Computed values

WC predicts that MgZnSSe (I2_12_12_1, no. 24) (remark: doubtful: it includes the strain energy of another functional's geometry) has a formation energy of -1.02 eV per atom.
DFT (PBEsol) predicts that a (001)-oriented surface of delta′-dititanium nitride (I4_1/amd, no. 141) (film 4.4 angstroms in thickness) has a mean distance to the nearest neighbour of 2.076 Å, a distance between the film's outermost nuclei of 2.509 Å and a shortest distance between two atoms of 2.072 Å.
PET-OMat-S (machine-learned potential) predicts that PdNi2 (C2/c, no. 15) has a lowest optical phonon at the zone centre (negative if imaginary) of 101.4 cm⁻¹.
PET-OMat-S (machine-learned potential) predicts that an aluminum-for-zinc substitution (Al_Zn) (site 1 of 2) in MgCdZn2S4 (R3m, no. 160) (1 out of 8) has a substitution energy of 0.00 eV.
r2SCAN meta-GGA predicts that a (0001)-oriented surface of alpha-quartz beryllium fluoride (P3_121, no. 152) (film 7.0 angstroms in thickness) (remark: doubtful) has a mean distance to the nearest neighbour of 1.488 Å, a distance between the film's outermost nuclei of 6.109 Å and a shortest distance between two atoms of 1.401 Å.
DFT (PBE) predicts that TaNbN (P4/nmm) has a density of states within about 0.2 eV of the Fermi level of 0.574 states/eV per atom, a shear modulus (Hill average) of 108.0 GPa, a Young's modulus (Hill average) of 284.0 GPa, an elastic constant C11 of 427.1 GPa, an elastic constant C12 of 168.9 GPa and an elastic constant C13 of 182.5 GPa.
DFT (PBE) gives the neutral copper vacancy (V_Cu) (next to 9 Cu and 3 P) in cuprous phosphide (P-3c1, no. 165) (24-atom supercell, P-rich conditions) a formation energy of -0.11 eV.
DFT (PBEsol) gives a (100)-oriented surface of Nb2Mo3 (C2/m, no. 12) (film 19.4 angstroms in thickness) a work function of 4.11 eV.
rev-vdW-DF2 gives a neutral Sb vacancy (next to 3 Se and 3 Te) in GeSb2Se2Te2 (R3m) (28-atom cell, from the pure elements) a formation energy of 1.35 eV.
LAK gives NbVSn2O8 (Immm, no. 71) a calculated band gap of 0.78 eV.
r2SCAN meta-GGA gives the (110) surface of TiRhCoAl (P4mm) (8.5 Å film) (remark: doubtful: it includes the strain energy of another functional's geometry) a surface energy of 1.75 J/m².
DFT (PBEsol) gives a neutral Zr vacancy (site 1 of 2) in Zr3NbN4 (Cmmm) (32-atom cell, from the pure elements) a formation energy of 3.04 eV.
DFT-LDA predicts that SnPbSe2 (P4/mmm, no. 123) has a volume of 26.3 Å³ per atom.
LAK gives a (010)-oriented surface of Pb4SnSe5 (R-3m, no. 166) (film 6.4 angstroms in thickness) a calculated band gap of 0.00 eV.
MACE-MPA-0 (machine-learned potential) predicts that Na4RuIrO6 (C2, no. 5) has a shear modulus (Hill average) of 45.04 GPa, a Young's modulus (Hill average) of 115.4 GPa, a highest zone-centre vibration of the computed cell of 473.8 cm⁻¹, an energy of mixing from Na2IrO3 and Na2RuO3 in the C2/m structure of -5.507 meV/atom, a Poisson's ratio (Hill average) of 0.281 and a longitudinal speed of sound in a polycrystal of 5.122 km/s.
r2SCAN meta-GGA gives a neutral Cd interstitial in MgCdZnTe3 (P3m1) (24-atom cell, from the pure elements) a formation energy of 2.25 eV.
RPBE gives an isolated sheet of PdPtTe2S2 an ionization energy of 4.75 eV.
As measured, MgSe (zinc blende, F-43m) has a band gap of 4.05 eV (300 K). r²SCAN+D3(BJ) predicts that rock-salt magnesium selenide (Fm-3m, no. 225) has a calculated smallest direct gap of 3.599 eV.
DFT (PBEsol) gives a (11-20)-oriented surface of ZrNbC2 (R-3m, no. 166) (film 6.4 angstroms in thickness) a work function of 3.62 eV.
PET-OMAD-S+D3(BJ) (machine-learned potential) gives an isolated sheet of beta-vanadium(V) oxide (2L) a cleavage energy of 0.47 J/m².
Experimentally, C (diamond, Fd-3m) has a band gap of 5.47 eV (300 K). PBE+D3(BJ) predicts that hexagonal diamond (carbon) has a calculated band gap of 3.30 eV.
DFT-LDA predicts that a neutral C interstitial in YB6 (Pm-3m) (28-atom cell, Y-rich) (remark: doubtful: it includes the strain energy of another functional's geometry) has a formation energy of 3.27 eV.
DFT (PBEsol) gives a (010)-oriented surface of NbWGe2Si2 (Cm, no. 8) (film 9.8 angstroms in thickness) a density of states within about 0.2 eV of the Fermi level of 0.505 states/eV per atom.
r2SCAN meta-GGA gives an isolated sheet of Pb8SeS7 an electron affinity of 2.58 eV.